Computed values

* Ni at the Σ9 (221)[1-10] symmetric tilt grain boundary in fcc Rh, one solute atom per 0.87 nm²: DFT-PBEsol (remark: only its sign in r2SCAN was checked against measurements) solute-induced change in the work of separation per solute atom in the Rice-Wang model, lowest-energy site on either fracture surface (negative = embrittling) -0.19 eV
* titanium at the Σ9 (114)[1-10] symmetric tilt grain boundary in fcc copper, one solute per 1.08 nm² of boundary area: RPBE (remark: only its sign in r2SCAN was checked against measurements) solute-induced change in the work of separation per solute atom in the Rice-Wang model, lowest-energy site on either fracture surface (negative = embrittling) 0.20 eV
* bcc Mo Σ5 (210)[001] symmetrical tilt grain boundary with Pd impurity, one solute per 0.89 nm² of boundary area: DFT-PBEsol (remark: only its sign in r2SCAN was checked against measurements) Rice-Wang change in cleavage work per impurity atom (negative when embrittling), impurity left in place on cleavage -0.14 eV
* interstitial C at the coincidence interface of tetragonal MoSi2(110) with N-terminated wurtzite AlN(000-1), one solute atom per 0.71 nm², matched at 4:9 surface cells, rotated by 0.1°, AlN strained by -2.8% and -3.1%: DFT-PBEsol (remark: the same calculation in r2SCAN missed its lab check; an idealized interface, with no sites tried inside the AlN; the fracture surfaces are metastable; the conductor would break within itself first) Rice-Wang change in cleavage work per impurity atom (negative when embrittling), impurity left on the MoSi2 side of the cleaved interface -1.43 eV